Computed values

Crystal & Symmetry & Functional & Bulk modulus [GPa] \\
\hline
ordered Hg0.25Cd0.75Se & P-4m2, tetragonal & r2SCAN+rVV10 & 54 \\
NbCu3 & Cmcm, orthorhombic & r2SCAN & 173 \\
Cs7RbSn4Br6Cl18 & Cmm2, orthorhombic & r2SCAN & 12 \\
CaLu3Sc4Ir8 & Pm-3m & r2SCAN & 160 \\